A nanosheet of In6TeSSe4 (+3.2% in-plane uniaxial strain perpendicular to the shortest lattice vector) was studied in DFT (PBEsol) (remark: doubtful), where its electron affinity χ equals 4.38 eV.
Within DFT (PBEsol), Mn2NiS2Se [P3m1] ((11-20) plane strained biaxially by +2%) is found to have a length of lattice vector a of 3.528 Å, a unit-cell parameter c of 8.729 Å, a density of 5.615 g/cc, an average nearest-neighbor distance of 2.382 Å, a shortest center-to-vertex distance in the Ni coordination polyhedron of 2.228 Å and a longest Ni–neighbour distance in the first coordination sphere of 2.270 Å.
CdHgZnTe3 [P3m1] was studied in DFT (PBE) (remark: doubtful: the gap is so narrow that the bands may be crossed or inverted), where its calculated Eg equals 0.04 eV.
Within DFT (PBEsol), CoPtNiAl [Pmmm] is found to have a mean atomic volume of 12.2 Å³ per atom.